DFT results

tetragonal Rb2NpBr2Cl4 in I4/mmm by r2SCAN+U → magnetic moment 0.00 μB/atom
tetragonal CrFe3Rh4 in P4/mmm by r²SCAN → intraband plasma frequency 2.65 eV, rms Fermi velocity ⟨v_F²⟩^(1/2) 2.50 ×10⁵ m/s, ρλ 20.9 ×10⁻¹⁶ Ω m², degree of transport spin polarisation 43 %
orthorhombic Ca5Bi2Sb2 in Cmce by r2SCAN+rVV10 → volume per atom 31.0 Å³ per atom
tetragonal GdPaMn4Si4 in P4/mmm by r²SCAN → Gd 5d projected DOS at the Fermi level (states/eV per Gd atom) 0.37, Gd 4f projected DOS at the Fermi level (states/eV per Gd atom) 0.017, Pa 6d projected DOS at the Fermi level (states/eV per Pa atom) 0.45, Pa 5f projected DOS at the Fermi level (states/eV per Pa atom) 1.53, Mn 3d projected DOS at the Fermi level (states/eV per Mn atom) 0.55, Si 3p projected DOS at the Fermi level (states/eV per Si atom) 0.11
Ca2Au3Zn4Sn in P-4m2, 119Sn Mössbauer spectrum by r²SCAN → isomer shift (IS) at the Sn site relative to CaSnO3 or SnO2 1.92 mm/s, electric quadrupole splitting at the tin nucleus 0.99 mm/s, Vzz(Sn) -12.0 ×10²¹ V/m², EFG asymmetry parameter η at the Sn site 0.00
monoclinic CuNi2Te3 in P21/m by r2SCAN+rVV10 → Re εr at 633 nm wavelength -5.0, imaginary relative permittivity (2nk) at 633 nm 10
tetragonal CaCo2B2N in I4/mmm by r²SCAN → fractional change in magnetic moment per fractional change in volume 3.76, bulk modulus 173 GPa
tetragonal Rb6Zn4Sn5S17 in I-4m2 by r2SCAN+rVV10 → volume per atom 29.5 Å³ per atom
AgScUSe4 in Imma by r2SCAN+rVV10 → volume per atom 26.7 Å³ per atom
orthorhombic CrAu14Zn in Amm2 by r²SCAN → magnitude of the Zn quadrupole coupling constant 3.31 MHz, maximum zinc nuclear quadrupole resonance (NQR) frequency 0.882 MHz
orthorhombic TaCoNiIr in Pmmm by r²SCAN → magnetization 0.20 T, spin polarisation at the Fermi level -55 %
tetragonal Y2MgGeC in P4/mmm by r²SCAN → mean Bader atomic volume of yttrium 16.1 Å³, mean Bader atomic volume of magnesium 6.7 Å³, mean Bader atomic volume of germanium 40.6 Å³, mean Bader atomic volume of carbon 21.8 Å³